DFT results

According to rVV10, Ta₂Pd in P4/nmm has a c33 of 250.3 GPa, a c44 of 90.91 GPa, a Poisson's ratio (Voigt–Reuss–Hill average) of 0.341, a polycrystalline longitudinal sound velocity of 4.408 km s⁻¹, a vt (polycrystal) of 2.165 km s⁻¹ and a Debye temperature from elastic constants of 278.7 K. According to LDA+U, triuranium octoxide (U₃O₈) in P-62m has a maximum spin magnetic moment on a single atom of 0.604 Bohr magnetons. According to hybrid DFT (HSE06), In₄Al₂N₅As in Cm has a DOS near EF (about ±0.4 eV) of 0.051 states/eV per atom. According to DFT-PBEsol, iridium at the ruthenium position in RuCo₂NiAl₄ in C2 (1/4 substitution) has a DOS near EF (about ±0.4 eV) of 0.411 states/eV per atom, a near-EF spin polarization of -0.67 %, a total spin moment ms of the cell of 0.120 Bohr magnetons and a maximum spin magnetic moment on a single atom of 0.160 Bohr magnetons. According to SOGGA, a (100)-oriented surface of CsThS₂F in P2₁/m (7.9 Å thick) has an ionization potential of 5.13 eV. According to DFT-PBEsol, Mg4La2PtPd in Amm2 (remark: without LO-TO splitting) has a highest-frequency Γ mode without LO–TO splitting of 251 1/cm. According to DFT-PBEsol, ScTi₂N₃ in Immm has a DOS near EF (about ±0.2 eV) of 0.343 states/eV per atom, a Hill shear modulus of 189.4 GPa, an aggregate Young's modulus Y (VRH) of 460.2 GPa, a Poisson's ratio (Voigt–Reuss–Hill average) of 0.215, a polycrystalline longitudinal sound velocity of 10.07 km s⁻¹ and a vt (polycrystal) of 6.071 km s⁻¹. According to SOGGA, a neutral copper monovacancy in Pd₅Au₂Cu in I4/mmm (32-atom supercell, elemental reference states) (remark: doubtful: it includes the strain energy of another functional's geometry) has an E_f of 1.58 eV.